Calculated properties

Within PBE+D3(BJ), MoS4Sn (P-6m2, #187) (at a pressure of 0.5 GPa) is found to have a cell parameter a of 3.363 angstrom, a c of 11.79 angstrom, a crystallographic density Dx of 4.933 g/cm3, a ⟨dNN⟩ of 2.499 angstrom and an average nearest-neighbor distance at the 6-coordinate Sn site of 2.545 angstrom.
F3V (R-3c, #167) was studied in LAK, where its maximum local spin moment equals 1.871 μ_B.